Computed values

- interstitial H in amorphous In-Ga-Mg oxide (In:Ga:Mg = 1:1:1), charge -1, with H bonded to In at 1.80 Å, Mg at 2.00 Å, and 2.48 Å from the nearest O: r²SCAN (remark: a learned potential made the glass; this method's wavenumbers just missed their lab check) highest hydrogen mode frequency, harmonic 1720 1/cm, Bader net charge on hydrogen -0.56 e
- β-Si3N4(0001) with 6.0 NH2 and 6.0 NH per nm², band of the N-H stretch of weakly hydrogen-bonded NH2 bonded to Hf and Si (the lower in wavenumber of 2 such; one mode per cell) at the reacting site after the step N-H* + HfI4 → N-HfI3* + HI, 1.5 nm² cell: PBEsol (remark: not checked against measurements; the product may have lower forms; rough, from few k-points) absolute IR intensity A per cell (E ∥ surface, both directions summed) 81 km/mol
- Ru (303̄1)[12̄10] STGB (hcp), loading along the GB normal at 0 K, no Poisson relaxation, 60-site bicrystal cell, narrowest dimension 2.7 Å, GB separation 12 Å, cutoff 450 eV, strain from clean bicrystal length L0, σ > 0 in tension: r²SCAN (remark: a lower structure of the boundary may exist; the cell's two boundaries interact; not fully relaxed) normal traction at 15% strain 19.5 GPa
- gaseous PdF(acac), name: (acetylacetonato)fluoropalladium: ωB97M-V//ωB97X-D3(BJ) ΔE_relax (cation, neutral geometry → cation geometry) -0.33 eV, ΔE for anion relaxation from the neutral equilibrium structure -0.66 eV